DFT results

formula; space group; functional; result; experimental value
SrBr₂; Pca2₁, #29; r²SCAN; "clamped-ion dielectric permittivity ε(∞) 3.06; lowest zone-center optical phonon frequency 32 cm⁻¹; highest zone-centre vibrational frequency including the LO shift 186 cm⁻¹; average polar-mode frequency ⟨ω⟩ 68 cm⁻¹"; -
MgIn2SnAs4; I-42m; r²SCAN; clamped-ion dielectric permittivity ε(∞) 10.97; -
cubic SnCsCl₃; -; r²SCAN; clamped-ion dielectric permittivity ε(∞) 5.19; -
Si2O3; R-3c; HSE06; "clamped-ion dielectric permittivity ε(∞) 2.56; lowest zone-center optical phonon frequency 41 cm⁻¹; highest zone-centre vibrational frequency including the LO shift 1225 cm⁻¹"; -
ScHgKTe₃; Cmcm, #63; r²SCAN; "clamped-ion dielectric permittivity ε(∞) 8.21; minimum optical vibrational frequency 29 cm⁻¹; highest zone-centre vibrational frequency including the LO shift 227 cm⁻¹; largest principal value of Z*(Sc) 5.05 e; maximum principal refractive index n_max 3.16"; -
Pb₃Cs₄F₁₀; Pc, #7; r²SCAN; "clamped-ion dielectric permittivity ε(∞) 2.65; lowest zone-center optical phonon frequency 17 cm⁻¹; highest zone-centre vibrational frequency including the LO shift 406 cm⁻¹; average polar-mode frequency ⟨ω⟩ 67 cm⁻¹"; -
Ti₂SrBaO₆; Cm, #8; HSE06; "clamped-ion dielectric permittivity ε(∞) 4.83; lowest zone-center optical phonon frequency 102 cm⁻¹; highest zone-centre vibrational frequency including the LO shift 813 cm⁻¹; average polar-mode frequency ⟨ω⟩ 165 cm⁻¹"; Ba0.5Sr0.5TiO3 (alloy, Pm-3m): electronic permittivity 5.72 (298 K, square of refractive index, film deposited at 40% OMR, refractive index squared)
wurtzite BeS; -; r²SCAN; "clamped-ion dielectric permittivity ε(∞) 4.94; lowest zone-center optical phonon frequency 167 cm⁻¹; highest zone-centre vibrational frequency including the LO shift 671 cm⁻¹; average polar-mode frequency ⟨ω⟩ 562 cm⁻¹"; -
CuThLiAs₂; P3m1, #156; r²SCAN; "clamped-ion dielectric permittivity ε(∞) 14.38; lowest zone-center optical phonon frequency 89 cm⁻¹; highest zone-centre vibrational frequency including the LO shift 438 cm⁻¹"; -
BiPS₄; P1̄, #2; r²SCAN; clamped-ion dielectric permittivity ε(∞) 6.69; -
CaKBr₃; Cmcm, #63; r²SCAN; clamped-ion dielectric permittivity ε(∞) 2.94; -
Bi₂Rb₂Cl₅F₃; Amm2, #38; r²SCAN; clamped-ion dielectric permittivity ε(∞) 3.41; -
Fe₄ThP₁₂; Im3̄, #204; r²SCAN; "clamped-ion dielectric permittivity ε(∞) 19.64; minimum optical vibrational frequency 95 cm⁻¹; highest zone-centre vibrational frequency including the LO shift 446 cm⁻¹; maximum principal refractive index n_max 4.43; mean Born effective charge Z* of iron -7.33 e"; -
OsCaBaH₆; F4̄3m, #216; r²SCAN; "clamped-ion dielectric permittivity ε(∞) 4.25; lowest zone-center optical phonon frequency 112 cm⁻¹; highest zone-centre vibrational frequency including the LO shift 1897 cm⁻¹"; -
spinel CdLu₂S₄; -; r²SCAN; clamped-ion dielectric permittivity ε(∞) 5.69; -
K2SeBr2Cl4; I4/m; r²SCAN; clamped-ion dielectric permittivity ε(∞) 3.80; -
ferroelectric NaNO₂; -; r²SCAN; "clamped-ion dielectric permittivity ε(∞) 2.19; lowest zone-center optical phonon frequency 139 cm⁻¹; highest zone-centre vibrational frequency including the LO shift 1385 cm⁻¹; average polar-mode frequency ⟨ω⟩ 199 cm⁻¹"; -
ordered Hg₀.₅Cd₀.₅S; R3̄m, #166; r²SCAN; clamped-ion dielectric permittivity ε(∞) 6.14; -
LuCa₂AsO₆; R3̄, #148; r²SCAN; "clamped-ion dielectric permittivity ε(∞) 3.86; lowest zone-center optical phonon frequency 107 cm⁻¹; highest zone-centre vibrational frequency including the LO shift 780 cm⁻¹; average polar-mode frequency ⟨ω⟩ 158 cm⁻¹"; -
BaHfB₂O₆; R3̄, #148; r²SCAN; clamped-ion dielectric permittivity ε(∞) 3.22; -
thortveitite-type Mg₂P₂O₇; -; r²SCAN; clamped-ion dielectric permittivity ε(∞) 2.64; -
CdRb₂F₄; I4/mmm, #139; r²SCAN; "clamped-ion dielectric permittivity ε(∞) 2.16; lowest zone-center optical phonon frequency 58 cm⁻¹; highest zone-centre vibrational frequency including the LO shift 467 cm⁻¹"; -
NaAsF₆; R3̄, #148; r²SCAN; clamped-ion dielectric permittivity ε(∞) 1.91; -
TlNaO; R3m, #160; r²SCAN; clamped-ion dielectric permittivity ε(∞) 5.91; -
LiTaO2; P63/mmc; HSE06; "clamped-ion dielectric permittivity ε(∞) 7.15; lowest zone-center optical phonon frequency 52 cm⁻¹; highest zone-centre vibrational frequency including the LO shift 729 cm⁻¹"; -
VZnLiO₄; Cmcm, #63; r²SCAN; "clamped-ion dielectric permittivity ε(∞) 4.03; lowest zone-center optical phonon frequency 111 cm⁻¹; highest zone-centre vibrational frequency including the LO shift 960 cm⁻¹; lowest IR-active phonon frequency 142 cm⁻¹; static birefringence 0.98"; -
Na2TeO4; Pbam; PBEsol; "clamped-ion dielectric permittivity ε(∞) 3.30; lowest zone-center optical phonon frequency 78 cm⁻¹; highest zone-centre vibrational frequency including the LO shift 780 cm⁻¹; static birefringence 1.77; lowest IR-active phonon frequency 86 cm⁻¹"; -
monoclinic WO₃; P2₁/c, #14; r²SCAN; "clamped-ion dielectric permittivity ε(∞) 5.33; lowest zone-center optical phonon frequency 35 cm⁻¹; highest zone-centre vibrational frequency including the LO shift 1075 cm⁻¹"; electronic permittivity 5 (300 K)
MoLi₂O₃S; Pmn2₁, #31; r²SCAN; clamped-ion dielectric permittivity ε(∞) 3.34; -
Na₂SrC₂O₆; R3̄, #148; r²SCAN; "clamped-ion dielectric permittivity ε(∞) 2.38; minimum optical vibrational frequency 87 cm⁻¹; highest zone-centre vibrational frequency including the LO shift 1545 cm⁻¹; reciprocal effective permittivity for polarons (1/ε∞ − 1/ε0) 0.277"; -
BaAu2GeS4; I222; r²SCAN; clamped-ion dielectric permittivity ε(∞) 6.26; -
Mg₂NaRbF₆; Pmc2₁, #26; r²SCAN; "clamped-ion dielectric permittivity ε(∞) 2.01; minimum optical vibrational frequency 65 cm⁻¹; highest zone-centre vibrational frequency including the LO shift 601 cm⁻¹; ν(Na) for oscillation in unison with its own images 122 cm⁻¹"; -